Calculated properties

TaNb2CN2 (Imm2), (010) surface, 8.8 Å film | PBEsol | mean distance to the closest neighbouring atom: 2.137 Å | extent of the slab's atomic coordinates along the surface normal: 7.008 Å | min. internuclear distance: 2.052 Å
ordered Mg0.5Zn0.5O (P3m1), (11-20) face, 8.2 Å thick film | PBE | mean distance to the closest neighbouring atom: 1.944 Å | extent of the slab's atomic coordinates along the surface normal: 6.645 Å | min. internuclear distance: 1.887 Å
MnP (Pnma), (100) surface, 5.2 Å film | LDA (remark: doubtful) | mean distance to the closest neighbouring atom: 2.221 Å | extent of the slab's atomic coordinates along the surface normal: 4.409 Å | min. internuclear distance: 2.192 Å
GaAuLi2 (F-43m), (1 1 0) face, 6.5 Å thick film | PBEsol | mean distance to the closest neighbouring atom: 2.590 Å | extent of the slab's atomic coordinates along the surface normal: 4.706 Å | min. internuclear distance: 2.503 Å
Ta3N5 (Cmcm), (0 0 1) face, 15.4 Å thick film | PBEsol | mean distance to the closest neighbouring atom: 1.965 Å | extent of the slab's atomic coordinates along the surface normal: 14.14 Å | min. internuclear distance: 1.842 Å
PtZrSi (Pnma), (0 0 1) face, 11.3 Å thick film | PBEsol | mean distance to the closest neighbouring atom: 2.553 Å | extent of the slab's atomic coordinates along the surface normal: 9.951 Å | min. internuclear distance: 2.416 Å
TiS2 (Pca21), (1 0 0) face, 12.2 Å thick film | PBE | mean distance to the closest neighbouring atom: 2.337 Å | extent of the slab's atomic coordinates along the surface normal: 11.20 Å | min. internuclear distance: 2.203 Å
PtBi2 (I4/mmm), (100) surface, 8.5 Å film | PBE | mean distance to the closest neighbouring atom: 2.882 Å | extent of the slab's atomic coordinates along the surface normal: 6.707 Å | min. internuclear distance: 2.750 Å
WTiO4 (I-4m2), (100) surface, 5.9 Å film | PBE | mean distance to the closest neighbouring atom: 1.865 Å | extent of the slab's atomic coordinates along the surface normal: 5.955 Å | min. internuclear distance: 1.704 Å
ordered W0.5Mo0.5 (Cmmm), (0 1 0) face, 4.5 Å thick film | PBE | mean distance to the closest neighbouring atom: 2.587 Å | extent of the slab's atomic coordinates along the surface normal: 2.047 Å | min. internuclear distance: 2.586 Å
Mg3Pd (Pm-3m), (1 1 1) face, 12.0 Å thick film | PBEsol | mean distance to the closest neighbouring atom: 2.838 Å | extent of the slab's atomic coordinates along the surface normal: 9.749 Å | min. internuclear distance: 2.728 Å
CuNi (P4/nmm), (1 1 0) face, 7.0 Å thick film | PBEsol | mean distance to the closest neighbouring atom: 2.409 Å | extent of the slab's atomic coordinates along the surface normal: 5.284 Å | min. internuclear distance: 2.363 Å
Cu6Ni (C2/m), (0 0 1) face, 7.6 Å thick film | PBE | mean distance to the closest neighbouring atom: 2.507 Å | extent of the slab's atomic coordinates along the surface normal: 6.347 Å | min. internuclear distance: 2.493 Å
NiPtCo (Imm2), (0 1 0) face, 8.9 Å thick film | PBEsol | mean distance to the closest neighbouring atom: 2.487 Å | extent of the slab's atomic coordinates along the surface normal: 7.132 Å | min. internuclear distance: 2.449 Å
orthorhombic tridymite (SiO2) (C2221), (110) surface, 4.4 Å film | PBEsol | mean distance to the closest neighbouring atom: 1.628 Å | extent of the slab's atomic coordinates along the surface normal: 2.259 Å | min. internuclear distance: 1.609 Å
γ′-AlPt3, (1 1 1) face, 4.5 Å thick film | PBEsol | mean distance to the closest neighbouring atom: 2.633 Å | extent of the slab's atomic coordinates along the surface normal: 2.212 Å | min. internuclear distance: 2.633 Å
NbW2 (Fmmm), (010) surface, 6.8 Å film | PBE | mean distance to the closest neighbouring atom: 2.742 Å | extent of the slab's atomic coordinates along the surface normal: 4.650 Å | min. internuclear distance: 2.699 Å
NbN, slab model of the (10-10) surface, approximately 10 Å thick, with Ta on the outermost Nb sites | PBEsol | mean distance to the closest neighbouring atom: 2.146 Å | vertical distance between the top and bottom atoms: 8.992 Å | separation between a replacement atom and the closest atom in the rest of the thin film: 2.104 Å
PdCo2Mn (P4mm), (1 1 0) face, 7.8 Å thick film | PBE | mean distance to the closest neighbouring atom: 2.451 Å | extent of the slab's atomic coordinates along the surface normal: 6.193 Å | min. internuclear distance: 2.287 Å
ZnSiO3 (C2/m), (0 0 1) face, 11.0 Å thick film | PBEsol | mean distance to the closest neighbouring atom: 1.769 Å | extent of the slab's atomic coordinates along the surface normal: 9.734 Å | min. internuclear distance: 1.680 Å
In2Ni (I4/mcm), (1 0 1) face, 6.3 Å thick film | PBE | mean distance to the closest neighbouring atom: 2.625 Å | extent of the slab's atomic coordinates along the surface normal: 4.949 Å | min. internuclear distance: 2.592 Å
ordered Ga0.5Al1.5S3 (Cm), (0 1 0) face, 7.2 Å thick film | PBEsol | mean distance to the closest neighbouring atom: 2.233 Å | extent of the slab's atomic coordinates along the surface normal: 6.002 Å | min. internuclear distance: 2.186 Å
Ga8Te3SeS4, sheet | r²SCAN | mean distance to the closest neighbouring atom: 2.450 Å | vertical distance between the top and bottom atoms: 4.796 Å | lattice parameter a: 7.613 Å | mean separation ⟨d⟩ between selenium and its 3 closest neighbors: 2.441 Å | mean separation ⟨d⟩ between tellurium and its 3 closest neighbors: 2.607 Å
Al2CuNi (P4/mmm), (1 1 0) face, 6.1 Å thick film | PBEsol | mean distance to the closest neighbouring atom: 2.468 Å | extent of the slab's atomic coordinates along the surface normal: 4.237 Å | min. internuclear distance: 2.386 Å